formula & space group & theory & calculated direct gap E_g^dir [eV] \\
\hline
Ba2FeS4 & P-1 & DFT-HSE06 & 2.35 \\